Task: estimate the PET-MAD-S 1.6+D3(BJ) (machine-learned potential) result for HfTi2S6 (space group P-31m) (-1.5% biaxial strain in the (0001) plane).
Answer: E(ε) − E(0) 4.852 meV/atom and mean in-plane stress σ$_∥$ (positive = tensile) -2.628 GPa

Task: estimate the GGA-PBEsol result for Mg$_2$Pb$_3$S$_5$ (space group R$\bar{3}$m) (+2% axial strain along [1$\bar{1}$00] at fixed cross-section).
Answer: E(ε) − E(0) 2.670 meV/atom and uniaxial stress (+ tensile, − compressive) 1.871 GPa

Q: What does LDA give for rocksalt ZnO (space group Fm$\bar{3}$m) (applied [110]–[001] shear of +1.8%)?
A: The E(ε) − E(0) is 0.857 meV/atom and the τ is 1.639 GPa.

Q: What does PET-OMAD-S (machine-learned potential) give for Ta4NbW (space group C2/m) (-1.6% biaxial strain in the (010) plane)?
A: The E(ε) − E(0) is 4.835 meV/atom and the mean in-plane stress σ$_∥$ (positive = tensile) is -2.824 GPa.